Simulation summary

When Ni8PtBe3Si4 in Pm-3m is calculated with r2SCAN, the ρ is 8.01 g/cm3, the decomposition energy ΔEd (compound minus competing phases) is 117 meV per atom, the cohesive energy is 5.00 eV per atom and the Fermi-level density of states is 0.47 per eV per atom.

We ran r2SCAN on Bi2Zr6O15 in P-1 and found that its bulk modulus B0 is 123 GPa.

We ran HSE06 on KCuSe in P63/mmc and found that its calculated energy gap is 1.30 eV.

When Li16Zn8Al16Se37S2 in P1 is calculated with HSE06, the calculated energy gap is 3.15 eV.

We ran r2SCAN+rVV10 on Mg2Be2Te3Se in C2 and found that its total magnetic moment per atom is 0.00 μ_B/atom.

We ran r2SCAN on Cs2Na2SnSi11As10P2 in P1 and found that its bulk modulus B0 is 25 GPa.

We ran HSE06 on a neutral Te vacancy in Mg3ZnTe4 in I-42m (Te-rich) and found that its formation energy E_f is 3.78 eV.

When K2CuBi in Cmcm is calculated with r2SCAN, the V/N is 34.1 Å3/atom.

We ran r2SCAN on Ca3BN3 in P4/mmm and found that its Eb (hydrogenic donor) is 28.6 meV, its effective donor Bohr radius aD is 15.8 Å and its ε_static (point-charge screening) is 15.7.

When CaBe2As2 in P-3m1 (elements: metals) is calculated with r2SCAN+rVV10, the E_form of the lowest-energy stoichiometric antisite pair is 4.02 eV.

We ran HSE06 on Au2MoO4 in I41/amd and found that its total magnetic moment per atom is 0.00 μ_B/atom.

We ran r2SCAN on Pd5Cu2Si in Pbam and found that its V/N is 13.7 Å3/atom.